{"compound": "MnAg₃Se₄ (100) surface", "space_group": "I4̄2m, No. 121", "system": "8.8 Å film", "method": "DFT (r2SCAN)", "work function φ [eV]": 5.6}
{"compound": "BaAg2Ge2", "system": "(100) film, about 9 Å thick, with Cd for the outermost Ag", "method": "DFT (PBEsol)", "remark": "doubtful", "N(E) within ~0.2 eV of EF [states/eV per atom]": 0.472}
{"compound": "Cd₃HgS₂Se₂ (112̄0) surface", "space_group": "R3m, No. 160", "system": "10.5 Å film", "method": "N12", "computed direct gap Eg,dir [eV]": 1.202}
{"compound": "La₃FeC₃ (001) surface", "space_group": "Cmcm, No. 63", "system": "10.9 Å film", "method": "hybrid DFT (HSE06)", "computed E_gap [eV]": 0.0}
{"compound": "Au6Sn3Bi", "space_group": "Cmc21", "method": "hybrid DFT (HSE06)", "remark": "doubtful: it includes the strain energy of another functional's geometry", "formation energy from the elements [eV per atom]": 0.0}
{"compound": "KNiIrCl6", "space_group": "P312", "system": "neutral Cl interstitial, 27-atom cell, from the pure elements", "method": "DFT (PBEsol)", "formation enthalpy [eV]": 0.6}
{"compound": "Y₂Ta₂C₃", "space_group": "C2/m, No. 12", "method": "DFT (PBEsol)", "bulk modulus K [GPa]": 163}
{"compound": "Ti₇C₃N₄", "space_group": "R3̄m, No. 166", "method": "rVV10", "N(E) within ~0.4 eV of EF [states/eV per atom]": 0.339}